Ni2AgCuAl6 in P3m1 | MACE-MPA-0 (machine-learned potential) | elastic constant C44 59.62 GPa | isotropic Poisson ratio (VRH) 0.285 | aggregate compressional wave velocity VP 6.116 km s⁻¹ | isotropic aggregate VS 3.355 km s⁻¹ | elastic Debye temperature θD 451.4 K
Na2Li2RuO4 in C2/m, monoclinic, zinc-on-lithium substitution, on 1 of 6 sublattice sites | DFT-PBEsol (remark: not the ground state) | calculated width of the largest electronic gap close to EF 0.323 eV | calculated gap between the highest occupied and lowest unoccupied levels 0.000 eV